First-principles data

corundum (Al<sub>2</sub>O<sub>3</sub>), Ca<sub>Al</sub>-C<sub>O</sub> complex, charge -1, spin 1, about C1 symmetry, nucleus: O with 4 Al at 1.85 to 2.01 Å, 2.63 Å from the atom with the most spin / HSE06 / ¹⁷O HFC principal value A<sub>ii</sub> (lowest in magnitude): -8.21 MHz / ¹⁷O principal hyperfine coupling constant (middle by magnitude): -8.45 MHz / ¹⁷O principal hyperfine coupling constant (largest in magnitude): -20.5 MHz / core-polarisation term of the isotropic ¹⁷O HFCC: 3.02 MHz
ZnO, Va<sub>O</sub>-Ag<sub>Zn</sub> complex, charge +2, spin 1/2, about Cs symmetry, nucleus: O with 4 Zn at 1.96 to 1.97 Å, 5.19 Å from the atom with the most spin / HSE06 / ¹⁷O HFC principal value A<sub>ii</sub> (lowest in magnitude): -0.18 MHz / ¹⁷O principal hyperfine coupling constant (middle by magnitude): -0.19 MHz / ¹⁷O principal hyperfine coupling constant (largest in magnitude): -6.08 MHz / core-polarisation term of the isotropic ¹⁷O HFCC: 1.62 MHz
tetragonal SrTiO<sub>3</sub>, point defect Mo<sub>Ti</sub>, charge -1, spin 3/2, about C4h symmetry, nucleus: O with 1 Ti at 1.88 Å, 1 Mo at 2.02 Å and 4 Sr at 2.78 to 2.80 Å, 2.02 Å from the atom with the most spin, mean of 6 alike / HSE06 (remark: some of the distortion may be the host's own) / ¹⁷O HFC principal value A<sub>ii</sub> (lowest in magnitude): 2.77 MHz / ¹⁷O principal hyperfine coupling constant (middle by magnitude): 2.83 MHz / ¹⁷O principal hyperfine coupling constant (largest in magnitude): 4.22 MHz / core-polarisation term of the isotropic ¹⁷O HFCC: -0.03 MHz
HfO<sub>2</sub> [Pca2<sub>1</sub>, No. 29], Ta<sub>Hf</sub>-C<sub>O</sub> complex, charge 0, spin 1/2, on the O site with 3 Hf at a mean 2.10 Å, about C1 symmetry, nucleus: O with 3 Hf at 2.14 to 2.24 Å and 1 Ta at 2.21 Å, 2.74 Å from the atom with the most spin / HSE06 (remark: this charge is never the stable one; the electron may be partly the host's own) / ¹⁷O HFC principal value A<sub>ii</sub> (lowest in magnitude): -15.1 MHz / ¹⁷O principal hyperfine coupling constant (middle by magnitude): -15.2 MHz / ¹⁷O principal hyperfine coupling constant (largest in magnitude): -33.3 MHz / core-polarisation term of the isotropic ¹⁷O HFCC: 4.40 MHz
α-quartz SiO<sub>2</sub> [P3<sub>2</sub>21, No. 154], point defect Tc<sub>Si</sub>, charge -1, spin 2, about C2 symmetry, nucleus: O with 2 Si at 1.61 to 1.63 Å, 4.24 Å from the atom with the most spin, mean of 2 alike / HSE06 / ¹⁷O HFC principal value A<sub>ii</sub> (lowest in magnitude): -0.28 MHz / ¹⁷O principal hyperfine coupling constant (middle by magnitude): -0.35 MHz / ¹⁷O principal hyperfine coupling constant (largest in magnitude): -1.27 MHz / core-polarisation term of the isotropic ¹⁷O HFCC: 0.17 MHz
InGaZnO4 [P2/m], Ga on Zn's site next to Li on Zn's site, Ga and Zn ordered in rows, charge +1, spin 1/2, about C1 symmetry, nucleus: O with 1 Ga at 1.92 Å, 1 Li at 2.01 Å and 1 Zn at 2.04 Å, with the most spin / HSE06 / ¹⁷O HFC principal value A<sub>ii</sub> (lowest in magnitude): 76.0 MHz / ¹⁷O principal hyperfine coupling constant (middle by magnitude): 77.6 MHz / ¹⁷O principal hyperfine coupling constant (largest in magnitude): -304 MHz / core-polarisation term of the isotropic ¹⁷O HFCC: 108 MHz
rutile SnO<sub>2</sub>, point defect Co<sub>Sn</sub>, charge +1, spin 1, about C2v symmetry, nucleus: O with 1 Co at 1.91 Å and 2 Sn at 2.09 to 2.11 Å, 1.91 Å from the atom with the most spin, mean of 4 alike / HSE06 (remark: the ground state is unsure) / ¹⁷O HFC principal value A<sub>ii</sub> (lowest in magnitude): -0.75 MHz / ¹⁷O principal hyperfine coupling constant (middle by magnitude): 7.43 MHz / ¹⁷O principal hyperfine coupling constant (largest in magnitude): -18.1 MHz / core-polarisation term of the isotropic ¹⁷O HFCC: 2.03 MHz
cubic Y<sub>2</sub>O<sub>3</sub>, Hf<sub>Y</sub>-Ca<sub>Y</sub> complex, charge +1, spin 1/2, on the Y site with 6 O at a mean 2.28 Å and the Y site with 6 O at a mean 2.28 Å, about C1 symmetry, nucleus: O with 3 Y at 2.30 to 2.53 Å and 1 Ca at 2.51 Å, with the most spin / HSE06 / ¹⁷O HFC principal value A<sub>ii</sub> (lowest in magnitude): 79.4 MHz / ¹⁷O principal hyperfine coupling constant (middle by magnitude): 80.7 MHz / ¹⁷O principal hyperfine coupling constant (largest in magnitude): -268 MHz / core-polarisation term of the isotropic ¹⁷O HFCC: 98.9 MHz
rutile TiO2 [P42/mnm], Ag on Ti's site, charge 0, spin 1/2, about D2h symmetry, nucleus: O with 2 Ti at 1.92 to 2.01 Å and 1 Ag at 2.01 Å, 2.01 Å from the atom with the most spin, mean of 4 alike / HSE06 (remark: this charge is never the stable one) / ¹⁷O HFC principal value A<sub>ii</sub> (lowest in magnitude): -6.12 MHz / ¹⁷O principal hyperfine coupling constant (middle by magnitude): -6.55 MHz / ¹⁷O principal hyperfine coupling constant (largest in magnitude): -25.9 MHz / core-polarisation term of the isotropic ¹⁷O HFCC: 5.07 MHz
HfZrO<sub>4</sub> [Pc, No. 7], point defect Mn<sub>Hf</sub>, polar orthorhombic phase, Hf and Zr in alternate (001) planes, charge -2, spin 5/2, about C1 symmetry, nucleus: O with 2 Zr at 2.07 to 2.20 Å, 1 Hf at 2.15 Å and 1 Mn at 2.34 Å, 2.34 Å from the atom with the most spin / HSE06 / ¹⁷O HFC principal value A<sub>ii</sub> (lowest in magnitude): -4.09 MHz / ¹⁷O principal hyperfine coupling constant (middle by magnitude): -4.29 MHz / ¹⁷O principal hyperfine coupling constant (largest in magnitude): -7.36 MHz / core-polarisation term of the isotropic ¹⁷O HFCC: 0.49 MHz
baddeleyite (ZrO<sub>2</sub>), point defect W<sub>Zr</sub>, charge -1, spin 3/2, about C1 symmetry, nucleus: O with 3 Zr at 2.09 to 2.16 Å, 2.76 Å from the atom with the most spin / HSE06 / ¹⁷O HFC principal value A<sub>ii</sub> (lowest in magnitude): -11.8 MHz / ¹⁷O principal hyperfine coupling constant (middle by magnitude): -12.1 MHz / ¹⁷O principal hyperfine coupling constant (largest in magnitude): -16.7 MHz / core-polarisation term of the isotropic ¹⁷O HFCC: 1.12 MHz
β-Ga<sub>2</sub>O<sub>3</sub>, Hf<sub>Ga</sub>-Be<sub>Ga</sub> complex, charge +1, spin 1/2, on the Ga site with 4 O at a mean 1.84 Å and the Ga site with 6 O at a mean 2.00 Å, about C1 symmetry, nucleus: O with 1 Be at 1.61 Å and 2 Ga at 1.83 to 1.95 Å, 2.67 Å from the atom with the most spin / HSE06 / ¹⁷O HFC principal value A<sub>ii</sub> (lowest in magnitude): 1.14 MHz / ¹⁷O principal hyperfine coupling constant (middle by magnitude): 1.34 MHz / ¹⁷O principal hyperfine coupling constant (largest in magnitude): -10.5 MHz / core-polarisation term of the isotropic ¹⁷O HFCC: 3.03 MHz